r²SCAN predicts that the (110) surface of MnBe2Si in I-4m2 has a surface energy σ of 2.3 J/m2.
r²SCAN predicts that Ag9Cu11 in Cm has a volume of 14 Å³/atom.
r2SCANh predicts that Sc15Bi16AcO48 in R3 has a theoretical electronic band gap Eg with SOC included of 3.57 eV, a calculated density of 7.38 g/cc and an energy relative to competing phases of 56 meV/atom.
an optimally tuned hybrid (PBE-based, with a spin-orbit correction) gives ZrCuKS3 in Cmcm an offset of the lowest direct gap above the band gap, calculated with the optimally tuned hybrid of 0.03 eV.
r²SCAN predicts that Bi3SbS6 in P2_1/m has a magnetization M of 0.0 μB per atom.
r2SCAN+rVV10 gives the Ga3Ti2Zr3(21-31) surface in P6_3/mcm a surface energy σ of 2.2 J/m2.
r2SCAN+rVV10 predicts that Zr5Sb3S in P6_3/mcm has a magnetization M of 0.0 μB per atom.
r²SCAN predicts that Pd2BaS4 in P2_1/m has a formation enthalpy of -1.0 eV atom⁻¹.
r²SCAN gives fluorite-type LuH2 a magnetization M of 0.0 μB per atom.
HSE06 gives zircon-type VYO4 a theoretical smallest direct gap of 4.49 eV. As measured, it has a band gap of 3.8 eV.
r2SCAN+rVV10 gives Ag3PS4 in Pmn21 a calculated density of 4.81 g/cc, an energy relative to competing phases of -16 meV/atom and an atomization energy per atom of 3.41 eV atom⁻¹.
r2SCAN+rVV10 predicts that the ZnCa5O6(101) surface in C2/m has a valence band maximum below the vacuum level of 4.1 eV.